First-principles data

- Hf$_3$Ru$_2$Ga in P4/mmm: r2SCAN meta-GGA density of states N(E) averaged over approximately E$_F$ ± 0.4 eV 0.591 states/eV per atom, highest Γ-point phonon frequency of the simulation cell 213.6 cm^-1
- ordered RbAuSe$_{1.5}$S$_{0.5}$ in Amm2: optB88-vdW (remark: doubtful: it includes the strain energy of another functional's geometry) ΔE$_f$ -0.6 eV atom⁻¹